Calculations on Ba2CaMn2Bi2O2 in I4/mmm with r²SCAN yield a calculated smallest valence-to-conduction band separation at the same k-point of 0.95 eV.